Within PBEsol+DMFT, MoTiSnS6 (space group P3m1) is found to have a highest long-lived on-site d-electron moment in the paramagnetic (PM) phase of 0.254 μ_B, a largest instantaneous d-shell moment m_inst of 1.857 μ_B and a quasiparticle mass renormalization of 1.250. Zn2Ni12CuAg (space group Cmmm) (-2.25% biaxial strain in the (001) plane, other dimensions held) was studied in PBEsol+DMFT, where its highest long-lived on-site d-electron moment in the paramagnetic (PM) phase equals 0.242 μ_B, its largest instantaneous d-shell moment m_inst equals 1.010 μ_B and its quasiparticle mass renormalization equals 2.013. rutile VO2 (space group P4_2/mnm, tetragonal) was studied in PBEsol+DMFT, where its highest long-lived on-site d-electron moment in the paramagnetic (PM) phase equals 0.657 μ_B, its largest instantaneous d-shell moment m_inst equals 1.574 μ_B and its quasiparticle mass renormalization equals 2.038. ScRhGeAl4 (space group P4/mmm) was studied in PBEsol+DMFT, where its highest long-lived on-site d-electron moment in the paramagnetic (PM) phase equals 0.000 μ_B, its largest instantaneous d-shell moment m_inst equals 1.088 μ_B and its quasiparticle mass renormalization equals 1.008.